Calculated properties

- Ru4Ir6Sb11Te9 (P1): DFT-r2SCAN volume 22.6 Å³ per atom